First-principles data

Calculations on Mg2Cr3O8 in P63mc with HSE06 yield a volume per atom of 10.3 A^3/atom. Calculations on Rb3Pd4F12 in Im-3m with r2SCAN+rVV10 yield a total magnetic moment per atom of 0.00 μB/atom. With r2SCAN+rVV10, we obtain for Pb4Se3S in P4/mmm a volume per atom of 28.3 A^3/atom. With r2SCAN+rVV10, we obtain for a (131) slab of ThOsB4 in Cmmm, orthorhombic a work function of 3.89 eV.